{"formula": "BeCd3Se2Te2", "sg": "Cmm2", "xc": "TASK", "remark": "doubtful", "hole mass (harmonic mean over directions) [m_e]": 0.437}